crystal  case  functional  WF [eV]
MgSnP  (100) film, thickness: approx. 9 Å, indexing: ordered cell, substitution: Ca for outermost Mg  rVV10  3.0